Q: What does r²SCAN give for Sr2PtAu in Amm2?
A: The volume is 28 Å³ per atom.

Q: What does HSE06 give for orthorhombic IrHfSi2 in Pmn21?
A: The formation energy is -0.7 eV/atom.

Task: estimate the r²SCAN result for tetragonal CdHfSc2C in P4/mmm.
Answer: formation energy -0.6 eV/atom

Q: What does r²SCAN+rVV10 give for orthorhombic NbTaB4 in Pmma (SL with (m, n) = (2, 2))?
A: The volume is 9 Å³ per atom.